## NaMgPb in P4/nmm
DFT (r2SCAN) results
width of the clear window above the lowest plasmon: 0.00 eV
width of the hyperbolic range of photon energy: 0.22 eV
chroma C*: 14
lightness L*: 70
redness a*: -10
yellowness b*: -10

## La$_{2}$Sc$_{2}$O in P4/mmm
r2SCAN, for the best-conducting or the mean polarisation results
remark: above a zero of ε1 at 0.75 eV that is too damped to count
energy of the lowest plasmon for the best-conducting or the mean polarisation: 8.43 eV

## Na$_{6}$Mg$_{3}$CrSi$_{2}$O$_{12}$ in P1
r2SCAN+U results
bulk modulus: 77 GPa

## Ac3S4 in I-43d, spin-orbit: if heavy
Eliashberg theory (on r2SCAN's linear response, with PBEsol's spin-orbit correction) results
superconducting temperature by isotropic Eliashberg theory in r2SCAN, with any correction for spin-orbit coupling: 18.4 K
superconducting temperature by anisotropic Eliashberg theory in r2SCAN, with any correction for spin-orbit coupling: 18.8 K
electron-phonon coupling λ: 2.33
logarithmic mean energy of the phonons that couple: 8.8 meV
Sommerfeld coefficient γ in r2SCAN, with any correction for spin-orbit coupling: 61.31 mJ/(mol K²)
London penetration depth without defects in r2SCAN, with any correction for spin-orbit coupling: 184 nm

## AlWO$_{4}$ in Cmmm
r2SCAN+U results
largest atomic moment: 0.41 μB
magnetisation: 0.00 T
lead of parallel spins over the best other order: -90 meV per magnetic atom

## Fe$_{3}$RhO$_{6}$ in R3
r2SCAN+U results
net magnetic moment: 0.50 μB per atom

## MgTiSb2O8 in Immm
DD-r2SCANH with spin-orbit coupling results
excess of the least direct gap over the band gap by DD-r2SCANH: 0.00 eV

## (001) Na$_{5}$Ge$_{2}$Se$_{5}$ surface in P-1
r2SCAN+rVV10 results
surface energy: 0.32 J/m²

## LaAsTe in Pnma
r2SCAN+rVV10 results
net magnetic moment: 0.00 μB per atom

## Sc$_{8}$N$_{7}$ in Fm-3m, wavelength: 555, thickness: 200
PBEsol, from the optical spectrum results
plasma energy of the free electrons: 2.92 eV

## GaCl$_{2}$F in Immm, wavelength: 193, thickness: 2000, diameter: 80, bias: 5, gap: HSE06, bands: semilocal
a photodiode's simulation (drift-diffusion, with HSE06's gap and AMSET on r2SCAN's bands) results
photodiode bandwidth: 1.21 GHz
quantum efficiency at 193 nm: 100 %
bandwidth-efficiency product: 1.21 GHz
saturation current density: 83.3 A/cm²

## Ba$_{2}$Bi$_{3}$ in I-43d
DFT (r2SCAN) results
density: 6.95 g/cm³
energy above competing phases: 216 meV/atom
cohesive energy: 2.91 eV/atom
states at Fermi level: 0.95 per eV per atom

## CuCo3O4 in I4/mcm
r2SCAN+U results
shear modulus: 71 GPa
Young's modulus: 188 GPa

## LuCuZnAs$_{2}$ in P3m1, temperature: 300
DFT (r2SCAN) results
lattice thermal conductivity in its best direction at 300 K by the Boltzmann equation in r2SCAN: 3.54 W/(m K)
mean lattice thermal conductivity with one isotope of each element at 300 K by the Boltzmann equation in r2SCAN: 2.90 W/(m K)
share of the heat-carrying phonons' scattering that is by four-phonon collisions at 300 K by the Boltzmann equation in r2SCAN: 21.0 %
free path beyond which half of the heat is carried at 300 K by the Boltzmann equation in r2SCAN: 32.6 nm
lattice thermal conductivity along a at 300 K by the Boltzmann equation in r2SCAN: 3.54 W/(m K)
lattice thermal conductivity along b at 300 K by the Boltzmann equation in r2SCAN: 3.54 W/(m K)

## TiW$_{18}$O$_{38}$ in C2/m
DFT (r2SCAN) results
shear modulus: 141 GPa
Young's modulus: 363 GPa

## DyScRhAg in F-43m
phonons alone in r2SCAN, at 300 K results
mean free path of electrons at 300 K in r2SCAN: 6.8 nm

## CaThNb2O8 in C2
DFT (r2SCAN) results
net magnetic moment: 0.00 μB per atom

## LaPd4Au in F-43m
DFT (r2SCAN) results
shear modulus: 42 GPa
Young's modulus: 115 GPa

## NiHfO3 in R-3
r2SCAN+U results
density: 8.37 g/cm³
energy above competing phases: 112 meV/atom

## perovskite Sc$_{3}$AlN
linear response in r2SCAN results
electron-phonon coupling λ: 0.19

## (114) Zr$_{5}$Cu$_{4}$ surface in I4/mmm
DFT (r2SCAN) results
work function: 3.52 eV

## SnHgCs$_{2}$Te$_{4}$ in Fddd
DD-r2SCANH with spin-orbit coupling results
calculated band gap: 1.60 eV

## SrCd2Sb2 in Pnma
r2SCAN+rVV10 results
shear modulus: 15 GPa
Young's modulus: 41 GPa

## Al$_{2}$Si$_{2}$O$_{7}$ in P-1
DFT (r2SCAN) results
net magnetic moment: 0.00 μB per atom